{"formula": "freestanding (001)-oriented ZrO2 thin film 6 cation layers thick, cut from the ferroelectric orthorhombic Pca2_1 phase", "case": "polar c axis, 1×2 cell, 2 OH⁻ on the P+ face and 2 H⁺ on the P− face, 2 Sm_Zr + 1 V_O per 53 Å² cell, Sm in the outermost cation layer of the P+ face", "xc": "r2SCAN on r2SCAN+rVV10 geometries", "remark": "not checked against measurements; includes a lasting rearrangement of the host", "Sm solution energy with bixbyite Sm2O3 as source and monoclinic ZrO2 as sink [eV per Sm]": -0.442}
{"formula": "freestanding (110)-oriented rutile TiO2 (P42/mnm) film 6 cation layers thick", "case": "2×1 cell, bare, 2 Sm on Ti sites and 1 O vacancy per 38 Å² cell, dopants in the middle layers", "xc": "r2SCAN on r2SCAN+rVV10 geometries", "remark": "not checked against measurements", "solution energy (taking up bixbyite Sm2O3 and giving off rutile TiO2) [eV per Sm]": 0.648, "abs. change in face-to-face E_vac offset (doped vs. undoped) [eV]": 0.46}
{"formula": "unsupported (101) nanosheet comprising 6 cationic layers of t-Hf0.5Zr0.5O2 (P42/nmc)", "case": "indices on the 3.6×3.6×5.2 Å cell, Hf/Zr in alternate planes, no passivation, 2 Sm_Hf and 1 V_O per 45 Å² supercell, dopants in the top cation layer", "xc": "r2SCAN+rVV10", "remark": "not checked against measurements; the doped film is only metastable", "Sm solution energy with bixbyite Sm2O3 as source and monoclinic HfO2 as sink [eV per Sm]": -1.052, "change in E_vac(dopant side) − E_vac(far side) due to doping [eV]": -0.20}